Li2LaTa2O7 (I4/mmm), r2SCAN structure by HSE06 + Boltzmann transport with a constant mean free path (remark: not checked against measurements) → [ρ(B) − ρ(0)]/ρ(0) (orbital, B ⊥ J, mean of three axes, Bλ = 100 T nm) 0.42 %, [ρ(B) − ρ(0)]/ρ(0) (orbital, B ⊥ J, mean of three axes, Bλ = 1000 T nm) 26 %, orbital Δρ_∥/ρ_0 averaged over three axes at Bℓ = 100 T·nm 0.084 %, orbital Δρ_∥/ρ_0 averaged over three axes at Bℓ = 1000 T·nm 1.7 %
Ga2Ni6Y3 (No. 229), r²SCAN geometry by r²SCAN + spin-orbit coupling + Boltzmann transport with a constant mean free path (remark: not checked against measurements) → [ρ(B) − ρ(0)]/ρ(0) (orbital, B ⊥ J, mean of three axes, Bλ = 100 T nm) 4.3 %, [ρ(B) − ρ(0)]/ρ(0) (orbital, B ⊥ J, mean of three axes, Bλ = 1000 T nm) 95 %, orbital Δρ_∥/ρ_0 averaged over three axes at Bℓ = 100 T·nm 2.2 %, orbital Δρ_∥/ρ_0 averaged over three axes at Bℓ = 1000 T·nm 29 %
D011 NiAl3, r2SCAN-relaxed structure, c < a < b by LAK + Boltzmann transport with a constant mean free path (remark: not checked against measurements) → [ρ(B) − ρ(0)]/ρ(0) (orbital, B ⊥ J, mean of three axes, Bλ = 100 T nm) 2.5 %, [ρ(B) − ρ(0)]/ρ(0) (orbital, B ⊥ J, mean of three axes, Bλ = 1000 T nm) 56 %, orbital Δρ_∥/ρ_0 averaged over three axes at Bℓ = 100 T·nm 1.6 %, orbital Δρ_∥/ρ_0 averaged over three axes at Bℓ = 1000 T·nm 25 %
ZrIrSi (Pnma), r2SCAN structure, axes b < a < c by r²SCAN + spin-orbit coupling + Boltzmann transport with a constant mean free path (remark: not checked against measurements) → [ρ(B) − ρ(0)]/ρ(0) (orbital, B ⊥ J, mean of three axes, Bλ = 100 T nm) 1.5 %, [ρ(B) − ρ(0)]/ρ(0) (orbital, B ⊥ J, mean of three axes, Bλ = 1000 T nm) 45 %, orbital Δρ_∥/ρ_0 averaged over three axes at Bℓ = 100 T·nm 0.55 %, orbital Δρ_∥/ρ_0 averaged over three axes at Bℓ = 1000 T·nm 13 %
Bi3CuZr5 (No. 193), r²SCAN geometry by r²SCAN + spin-orbit coupling + Boltzmann transport with a constant mean free path (remark: not checked against measurements) → [ρ(B) − ρ(0)]/ρ(0) (orbital, B ⊥ J, mean of three axes, Bλ = 100 T nm) 2.9 %, [ρ(B) − ρ(0)]/ρ(0) (orbital, B ⊥ J, mean of three axes, Bλ = 1000 T nm) 56 %, orbital Δρ_∥/ρ_0 averaged over three axes at Bℓ = 100 T·nm 1.2 %, orbital Δρ_∥/ρ_0 averaged over three axes at Bℓ = 1000 T·nm 18 %
TiRuGe (Ima2), r2SCAN structure, axes c < a < b by LAK + Boltzmann transport with a constant mean free path (remark: not checked against measurements) → [ρ(B) − ρ(0)]/ρ(0) (orbital, B ⊥ J, mean of three axes, Bλ = 100 T nm) 1.7 %, [ρ(B) − ρ(0)]/ρ(0) (orbital, B ⊥ J, mean of three axes, Bλ = 1000 T nm) 43 %, orbital Δρ_∥/ρ_0 averaged over three axes at Bℓ = 100 T·nm 0.54 %, orbital Δρ_∥/ρ_0 averaged over three axes at Bℓ = 1000 T·nm 9.1 %
CuHfGe2 (No. 129), r²SCAN geometry by HSE06 + Boltzmann transport with a constant mean free path (remark: not checked against measurements) → [ρ(B) − ρ(0)]/ρ(0) (orbital, B ⊥ J, mean of three axes, Bλ = 100 T nm) 1.9 %, [ρ(B) − ρ(0)]/ρ(0) (orbital, B ⊥ J, mean of three axes, Bλ = 1000 T nm) 55 %, orbital Δρ_∥/ρ_0 averaged over three axes at Bℓ = 100 T·nm 1.2 %, orbital Δρ_∥/ρ_0 averaged over three axes at Bℓ = 1000 T·nm 30 %
NiZrP2 (No. 129), r²SCAN geometry by PBEsol + Boltzmann transport with a constant mean free path (remark: not checked against measurements) → [ρ(B) − ρ(0)]/ρ(0) (orbital, B ⊥ J, mean of three axes, Bλ = 100 T nm) 2.8 %, [ρ(B) − ρ(0)]/ρ(0) (orbital, B ⊥ J, mean of three axes, Bλ = 1000 T nm) 78 %, orbital Δρ_∥/ρ_0 averaged over three axes at Bℓ = 100 T·nm 1.7 %, orbital Δρ_∥/ρ_0 averaged over three axes at Bℓ = 1000 T·nm 20 %